{"formula": "Hf8MnNi2", "sg": "#12", "xc": "r2SCAN", "nearest neighbours (Hf–Ni) [Å]": 2.45, "nearest neighbours (Hf–Mn) [Å]": 2.57}